First-principles data

Crystal & System & Method & Remark & Quadrupole coupling C_Q of ⁶⁷Zn [MHz] \\
\hline
amorphous form of InGaZnO$_{4}$ & Zn atom (bonded to 4 O at 1.87 to 2.19 Å) (the lower in coupling of 2 such), pristine, quenched model 2 & r2SCAN with semicore states & such values missed their lab check; a learned potential made the glass & -32.6 \\